Computed values

According to AM05, ordered In$_{0.75}$Ga$_{0.25}$Se (No. 97) (remark: doubtful: it includes the strain energy of another functional's geometry) has a ΔH$_{mix}$ relative to InSe (I4/mcm) and GaSe (I4/mcm) of 36.26 meV atom⁻¹.